DFT results

## reduced-density amorphous InGaZnO4 (ρ = 5.24 g cm⁻³), O atom (bonded to 1 In, 1 Ga and 2 Zn at 1.87 to 2.21 Å), defect-free, quenched sample 2
LAK on r2SCAN geometries results
remark: such values missed their lab check; a learned potential made the glass
nuclear quadrupole coupling constant C_Q of ¹⁷O: 3.09 MHz

## amorphous oxide with a metal composition of In:Ga:Zn = 5:1:3, O atom (bonded to 3 In and 1 Zn at 1.95 to 2.24 Å), defect-free, quenched sample 3
HSE06 on r2SCAN geometries results
remark: such values missed their lab check; a learned potential made the glass
nuclear quadrupole coupling constant C_Q of ¹⁷O: 3.88 MHz

## amorphous In-Ga-Zn oxide (In:Ga:Zn = 2:1:1), O atom (neighbours In at 2.09 Å (which has 5 O), In at 2.11 Å (5 O), In at 2.19 Å (6 O); H at 2.28 Å; 2.28 Å from the defect) at an O vacancy holding two H (charge 0; as two H on metals; the missing O was bonded to 1 In, 1 Ga and 1 Zn; nearest metals Zn at 1.5 Å, Ga at 2.0 Å, In at 2.2 Å, Ga at 2.8 Å and Zn at 3.7 Å)
LAK on r2SCAN geometries results
remark: such values missed their lab check; a learned potential made the glass; the sign means little, as η is near 1
nuclear quadrupole coupling constant C_Q of ¹⁷O: 2.67 MHz
quadrupole asymmetry parameter η: 0.88

## amorphous oxide with a metal composition of In:Ga:Zn = 3:1:2, O atom (bonded to 1 In, 1 Ga and 2 Zn at 1.87 to 2.38 Å), defect-free, quenched sample 7
LAK on r2SCAN geometries results
remark: such values missed their lab check; a learned potential made the glass
nuclear quadrupole coupling constant C_Q of ¹⁷O: 2.01 MHz

## amorphous oxide with a metal composition of In:Ga:Zn = 4:1:1, O atom (bonded to 3 In at 2.06 to 2.13 Å), defect-free, quenched sample 1
r2SCAN results
remark: such values missed their lab check; a learned potential made the glass
nuclear quadrupole coupling constant C_Q of ¹⁷O: 4.07 MHz
quadrupole asymmetry parameter η: 0.18

## amorphous oxide with a metal composition of In:Ga:Zn = 2:3:1, O atom (bonded to 3 Ga; 3.01 Å from the defect) at an O vacancy (charge +2; the missing O was bonded to 1 In and 2 Ga; nearest metals In at 2.1 Å, Ga at 2.3 Å, Ga at 2.5 Å, Ga at 2.6 Å and Ga at 3.5 Å)
r2SCAN results
remark: such values missed their lab check; a learned potential made the glass
nuclear quadrupole coupling constant C_Q of ¹⁷O: 4.88 MHz
quadrupole asymmetry parameter η: 0.28

## amorphous oxide with a metal composition of In:Ga:Zn = 1:4:1, O atom (bonded to 2 In and 1 Ga; 2.98 Å from the defect) at interstitial H (charge -1; as H on metal; nearest metals Ga at 1.6 Å, Ga at 2.9 Å, Ga at 3.1 Å, In at 3.2 Å and In at 3.2 Å)
HSE06 on r2SCAN geometries results
remark: such values missed their lab check; a learned potential made the glass; usually not the lowest form at this charge; includes a lasting rearrangement of the glass
nuclear quadrupole coupling constant C_Q of ¹⁷O: -4.35 MHz

## amorphous oxide with a metal composition of In:Ga:Zn = 4:2:3, O atom (bonded to 2 Ga and 1 Zn; 2.87 Å from the defect) at an O vacancy holding one H (charge +1; as H on metal; the missing O was bonded to 2 In and 1 Ga; nearest metals Ga at 1.6 Å, In at 2.1 Å, In at 2.9 Å, In at 3.1 Å and Ga at 3.2 Å)
LAK on r2SCAN geometries results
remark: such values missed their lab check; a learned potential made the glass
nuclear quadrupole coupling constant C_Q of ¹⁷O: 4.30 MHz

## gallium zinc oxide (amorphous, 1 Ga per 5 Zn), O atom (bonded to 1 Ga and 3 Zn at 1.83 to 2.06 Å), defect-free, quenched sample 2
r2SCAN results
remark: such values missed their lab check; a learned potential made the glass
nuclear quadrupole coupling constant C_Q of ¹⁷O: -2.74 MHz
quadrupole asymmetry parameter η: 0.61

## indium zinc oxide (amorphous, 1 In per 3 Zn), O atom (bonded to 1 In and 3 Zn; 3.31 Å from the defect) at an O vacancy holding two H (charge +2; as one H on metal and a hydroxyl; the missing O was bonded to 3 In and 1 Zn; nearest metals Zn at 2.1 Å, In at 2.1 Å, In at 2.2 Å, In at 2.7 Å and Zn at 2.8 Å)
HSE06 on r2SCAN geometries results
remark: such values missed their lab check; a learned potential made the glass
nuclear quadrupole coupling constant C_Q of ¹⁷O: 1.34 MHz

## amorphous oxide with a metal composition of In:Ga:Zn = 1:3:2, O atom (neighbours Ga at 1.92 Å (which has 4 O), Ga at 1.94 Å (4 O), Zn at 2.00 Å (4 O), In at 2.27 Å (5 O); 2.62 Å from the defect) at an O vacancy holding one H (charge +1; as H on metal; the missing O was bonded to 2 In, 1 Ga and 1 Zn; nearest metals Ga at 1.7 Å, In at 2.1 Å, In at 2.6 Å, Zn at 2.6 Å and Ga at 3.7 Å)
LAK on r2SCAN geometries results
remark: such values missed their lab check; a learned potential made the glass
nuclear quadrupole coupling constant C_Q of ¹⁷O: -1.51 MHz
quadrupole asymmetry parameter η: 0.55

## amorphous oxide with a metal composition of In:Ga:Zn = 2:2:1, O atom (bonded to 4 In; 3.94 Å from the defect) at interstitial H (charge -1; as a hydroxyl; nearest metals Ga at 2.6 Å, In at 2.6 Å, Ga at 2.6 Å, In at 2.7 Å and Ga at 3.1 Å)
LAK on r2SCAN geometries results
remark: such values missed their lab check; a learned potential made the glass; it may ionize in a larger cell; metals trap two of the electrons, and in HSE06 such forms are almost never as stable as charge +1; the sign means little, as η is near 1
nuclear quadrupole coupling constant C_Q of ¹⁷O: 1.96 MHz

## indium gallium oxide (amorphous, 1 In per 1 Ga), O atom (bonded to 2 In and 2 Ga; to 1 In and 2 Ga without the defect; 2.60 Å from the defect) at interstitial H (charge +1; as a hydroxyl; nearest metals In at 2.6 Å, Ga at 2.8 Å, In at 2.8 Å, Ga at 3.0 Å and Ga at 3.0 Å)
r2SCAN results
remark: such values missed their lab check; a learned potential made the glass
nuclear quadrupole coupling constant C_Q of ¹⁷O: 4.01 MHz
quadrupole asymmetry parameter η: 0.66

## amorphous Ga-Zn oxide (Ga:Zn = 2:1), O atom (bonded to 2 Ga and 1 Zn at 1.85 to 1.99 Å), defect-free, quenched sample 2
r2SCAN with semicore states results
remark: such values missed their lab check; a learned potential made the glass
nuclear quadrupole coupling constant C_Q of ¹⁷O: 5.41 MHz

## indium gallium oxide (amorphous, 1 In per 2 Ga), O atom (neighbours Ga at 1.81 Å (which has 4 O), Ga at 1.91 Å (4 O), In at 2.14 Å (5 O); 2.56 Å from the defect) at an O vacancy holding one H (charge +1; as H on metal; the missing O was bonded to 1 In and 2 Ga; nearest metals Ga at 1.9 Å, Ga at 2.0 Å, In at 2.3 Å, In at 3.3 Å and Ga at 3.5 Å)
LAK on r2SCAN geometries results
remark: such values missed their lab check; a learned potential made the glass
nuclear quadrupole coupling constant C_Q of ¹⁷O: 6.01 MHz
quadrupole asymmetry parameter η: 0.41

## amorphous In-Ga-Zn oxide (In:Ga:Zn = 1:2:1), O atom (bonded to 1 Ga and 2 Zn; 2.57 Å from the defect) at interstitial H (charge +1; as a hydroxyl; nearest metals Ga at 2.4 Å, Ga at 2.4 Å, Zn at 2.4 Å, Ga at 2.7 Å and Zn at 2.8 Å)
r2SCAN results
remark: such values missed their lab check; a learned potential made the glass
nuclear quadrupole coupling constant C_Q of ¹⁷O: 5.64 MHz
quadrupole asymmetry parameter η: 0.26